Computed values

Task: estimate the DFT (r2SCAN) result for an oxygen atom occupying a phosphorus lattice site (OP) in ordered In0.5Al0.5P (space group No. 115).
Answer: O–Al nearest-neighbour bond length for charge +1 1.86 Å, O dopant offset from the lattice site at q = +1 0.32 Å, O–Al nearest-neighbour bond length for charge -1 1.76 Å and O dopant offset from the lattice site at q = -1 0.94 Å

Q: What does transition-state theory on r2SCAN+rVV10 give for the reaction Si-H + HCl → Si-Cl + H2 of one molecule with one Si-H bond in silicon-rich hydrogenated amorphous silicon nitride (SiN:H) with 13% H (modelled as Si52N56H16) (at one 1.48 Å bond picked as typical, with the attacked Si bonded to 1 H, 2 N and 1 Si, and the leaving H to 1 Si) (remark: not checked against measurements; the glass is a bond-switching model; the highest of 2 saddles; a higher saddle may lie on the way; no tunnelling or back reaction)?
A: The decadic logarithm of the kinetic prefactor in s⁻¹ with the zero-point vibrational term at 900 °C is 13.8.

Task: estimate the DFT (r2SCAN) result for an O atom (bonded to 4 Zn; 2.90 Å from the defect) at an O vacancy holding one H (charge -1; as H on metal; the missing O was bonded to 1 In, 1 Ga and 2 Zn; nearest metals In at 2.0 Å, Zn at 2.0 Å, Zn at 2.1 Å, Ga at 2.2 Å and Zn at 3.4 Å) in amorphous oxide with a metal composition of In:Ga:Zn = 1:1:2 (remark: not checked against measurements; a learned potential made the glass; metals trap two of the electrons, and in HSE06 such forms are almost never as stable as charge +1; without the cell's charged background, about 0.2 eV higher per unit of positive charge; with the core hole its sign may differ).
Answer: initial-state O 1s binding energy relative to the average for oxygen in the defect-free film -0.32 eV and initial-state oxygen 1s core-electron binding energy minus that of the same atom without the defect 0.06 eV

Task: estimate the DD-r2SCAN result for the oxygen-silicon pair (O_i–Si_C) in 4H-SiC (space group No. 186) (on the hexagonal site of C, net spin 1 μB at charge -1 and 0 μB at charge -2) (remark: one charge is never the lowest (negative U); such values missed their lab check).
Answer: vertical emission energy for recombination of a conduction band electron with the defect in charge state -1 0.23 eV, vertical optical ionization energy, electron to the conduction band, initial charge state -2 1.78 eV, vertical PL energy, valence band hole captured by the defect at q = -2 1.73 eV and vertical optical ionization energy, hole to the valence band, initial charge state -1 3.28 eV

Task: estimate the r2SCAN on HSE06 geometries result for the magnesium-carbon pair (MgAl–CO) in corundum (Al2O3) (charge 0, spin 1/2, about C1 symmetry, nucleus: O with 4 Al at 1.83 to 1.98 Å, 2.5 Å from the atom with the most spin) (remark: in a test radical the isotropic part was over 25% off the all-electron value).
Answer: isotropic ¹⁷O hyperfine constant A_iso -26.5 MHz and ¹⁷O anisotropic hfi parameter (A∥ − a)/2 -10.3 MHz

Q: What does ωB97X-V give for the product complex of the vapor-phase ligand redistribution WH2(O)F2 + BH3 → WH3(O)F + BH2F (singlet)?
A: The length of the W–F bond that is cleaved in the reaction is 3.36 Å, the Mayer bond order of the W–F bond broken in the reaction is 0.00, the length of the B–H bond that is cleaved in the reaction is 3.24 Å, the Mayer bond order of the B–H bond broken in the reaction is 0.00, the r(W–H) for the bond made in the reaction is 1.69 Å and the Mayer bond order for the tungsten–hydrogen bond established in the course of the reaction is 0.93.

Task: estimate the r2SCAN+rVV10 result for the band of the Si-O stretch of OH bonded to Si (mixed with the bend of OH bonded to Si; motion of the slab's own bonds; the higher in wavenumber of 2 such; one mode per cell) at the reacting site after the step O-H* + SiMe3(OMe) → O-SiMe2(OMe)* + CH4 on amorphous SiO2 with 4.1 OH per nm² (1.5 nm² cell) (remark: such values missed their lab check in r2SCAN+rVV10; one small patch, and a learned potential made the glass; the product may have lower forms).
Answer: harmonic frequency 1003 cm-1 and harmonic band position after H → D exchange 1016 cm-1

Q: What does DD-PBE0 on HSE06 geometries give for the hydrogen-tin pair (H_i–Sn_Ga) in GaAs (charge +1, spin 1/2, about C3v symmetry, nucleus: As with 3 Ga at 2.47 Å and 1 Sn at 2.60 Å, 2.6 Å from the atom with the most spin, mean of 3 alike) (remark: this charge is never the stable one; the isotropic part lacks core polarization)?
A: The A_iso(⁷⁵As) is 22.5 MHz and the ⁷⁵As dipolar hyperfine coupling A_dip (A∥ = A_iso + 2A_dip) is 26.7 MHz.

Task: estimate the rev-vdW-DF2 result for an ordered monolayer of the alcohol C12H26O (R-OH → RO* + H*, R = dodecyl, H* on a surface anion) on uncoated MgO(100) substrate (3.25 molecules per nm², 2 per cell) (remark: not checked against measurements; protons moved, so the layer isn't quite the equation's product).
Answer: grafting energy per molecule from the vapour onto the ungrafted surface (favourable when negative) -1.62 eV and SAM formation energy per area vs the unfunctionalized surface and gas-phase precursor (favorable when negative) -5.2 eV/nm²

Task: estimate the r2SCAN on r2SCAN+rVV10 geometries result for one Xe atom in amorphous SiBCN with 8 at.% H (Si28B24N54C8H10 model) (at one cell's bottleneck, centred 1.73 Å from the nearest atom of the undisturbed glass, closest contact Xe to H 2.35 Å) (remark: not checked against measurements; the glass is a bond-switching model; bonds of the glass change; what the saddle joins is unconfirmed; a structure isn't fully relaxed; the barrier is only a lower bound for its path; one of the path's saddles is unconfirmed, so the barrier may be too low; counted from a lower form of the glass).
Answer: diffusion activation energy E_D (maximum along the most favourable pathway through the glass, measured from the most stable site) 5.76 eV

Q: What does hybrid DFT (HSE06) give for Fe on Ga's site next to Sc on Ga's site in wurtzite GaN (space group P63mc) (charge 0, spin 5/2, about C1 symmetry, nucleus: Ga with 4 N at 1.93 to 1.96 Å, 3.24 Å from the atom with the most spin) (remark: the isotropic part lacks core polarization)?
A: The isotropic hyperfine parameter a(⁶⁹Ga) is 7.63 MHz and the dipolar hyperfine coupling T(⁶⁹Ga) (A∥ = A_iso + 2T) is 0.98 MHz.

Q: What does LC-ωPBE-D3(BJ)/SMD//B3LYP-D4 with no outer waters give for the aqueous conversion of [NbO(C2H4NO2)(C2H5NO2)(OH)2] (distorted octahedral, singlet, ligand bound by 1 amine N and 2 carboxyl O, protonated at amine N) to [NbO(C2H4NO2)2(OH)] (octahedral, singlet, ligand bound by 2 amine N and 2 carboxyl O) (balanced by liquid water; ligand, in any protonation state: glycinate) (remark: not checked against measurements)?
A: The standard Gibbs free energy change at 25 °C is 4.4 kJ/mol.